First-principles data

compound, space group, case, method, result
hexagonal Ni2SnSb, P-6m2, +2.4% biaxial strain in the (0001) plane, HSE06, calculated band gap 0.0 eV
Ba4H4At3Cl, I4mm, -, PET-MAD-S 1.6 (machine-learned potential), compression modulus 18 GPa